Calculated properties

[r²SCAN] Ba4Ti11O26 (space group P1, no. 1): bulk modulus = 128 GPa
[r²SCAN] Y6Ru2Al (space group Immm, no. 71): unscreened plasma energy of free electrons = 1.57 eV, least unscreened plasma energy over polarisations = 1.50 eV, lowest plasmon = 11.82 eV, plasmonic quality −ε1/ε2 at 633 nm = 0.06, sunlight absorbed by an opaque piece = 42 %, daylight through a 10 nm film = 21 %
[r²SCAN+rVV10 shifted to the HSE06 gap] CoSc7I12 (space group R-3, no. 148): calculated onset above band gap = 0.07 eV, onset of direct absorption at 10 per μm = 0.98 eV, direct absorption at 589 nm = 14 per μm, efficiency of an ideal solar cell 0.5 μm thick by direct absorption = 17.0 %
[r²SCAN] CrCoP (space group P-62m): nearest neighbours (Co–P) = 2.21 Å, nearest neighbours (Cr–P) = 2.40 Å
[r²SCAN] Li3Ag4Zn2 (space group P-3m1): formation energy = -0.16 eV/atom
[r²SCAN] CaRhPd2Ga4 (space group R-3m, no. 166): field gradient Vzz (Ca) = 0.68 ×10²¹ V/m², field gradient's asymmetry (Ca) = 0.00, quadrupole coupling size (Ca) = 0.670 MHz, highest NQR line (Ca) = 0.144 MHz, field gradient Vzz (Pd) = -1.12 ×10²¹ V/m², field gradient's asymmetry (Pd) = 0.00
[r²SCAN+rVV10] SrCaZnSbAs (space group Cmc2_1, no. 36): electron effective mass = 0.29 m_e
[r²SCAN] Zr2FeCu (space group Fm-3m, no. 225): reflectance (450 nm) = 46 %, reflectance (550 nm) = 46 %, reflectance (633 nm) = 49 %, reflectance (650 nm) = 49 %
[HSE06] FrLi(NH2)2 (space group P6_222, no. 180): calculated least direct gap = 3.19 eV, calculated band gap with spin-orbit coupling = 3.16 eV, calculated least direct gap with spin-orbit coupling = 3.16 eV
[r²SCAN] TaNb2Mo (space group P4/mmm): colour CIELAB (L*) = 80, colour CIELAB (a*) = 1, colour CIELAB (b*) = 0.00, colour CIELAB (C*) = 1
[r²SCAN] Na2CdPuS4 (space group P2/m): formation energy = -1.44 eV/atom
[r²SCAN+rVV10] Li2AgBiI6 (space group R3, no. 146): volume = 33.6 Å³/atom
[r²SCAN] MgNbRuRh (space group F-43m): nearest neighbours (Mg–Rh) = 2.70 Å, nearest neighbours (Mg–Ru) = 2.70 Å, nearest neighbours (Nb–Ru) = 2.70 Å
[r²SCAN] Mg2InGa2 (space group P4/mbm, no. 127): mean Bader charge (Mg) = 1.53 e, mean Bader charge (In) = -0.38 e, mean Bader charge (Ga) = -1.35 e
[r²SCAN] Ba3AlN3 (space group P2_1/c, no. 14): gap slope with pressure = -18.0 meV/GPa, calculated gap slope with log volume = 1.12 eV, calculated least direct gap slope with log volume = 1.27 eV, hydrostatic bulk modulus = 61.8 GPa
[r²SCAN+rVV10] CsNa3Pb4Cl12 (space group Im-3, no. 204): mean Bader basin volume (Cs) = 38.8 Å³, mean Bader basin volume (Na) = 10.6 Å³, mean Bader basin volume (Pb) = 23.7 Å³, mean Bader basin volume (Cl) = 35.8 Å³